compound & symmetry & system & method & result \\
\hline
Ba2MgAg3Sn4 & C222 & Bi substituting for Sn (site 1 of 3), 1 in 12 & PBEsol & electronic DOS in a window of about ±0.4 eV centered on the Fermi energy 0.417 states/eV per atom \\
LTO La$_{2}$CuO$_{4}$ & - & N replacing O (N$_{O}$) (6-fold site), 1 of 16 replaced & r2SCAN & electronic DOS in a window of about ±0.4 eV centered on the Fermi energy 0.169 states/eV per atom \\
PtV$_{2}$Te$_{6}$ & - & 2D form & MS-B86bl & electronic DOS in a window of about ±0.4 eV centered on the Fermi energy 0.466 states/eV per atom; spin polarization around the Fermi energy 43.97 %; maximum local spin moment 1.618 Bohr magnetons \\
Hf$_{5}$Sn$_{3}$ & P6$_{3}$/mcm, No. 193 & - & r2SCAN & electronic DOS in a window of about ±0.4 eV centered on the Fermi energy 0.548 states/eV per atom \\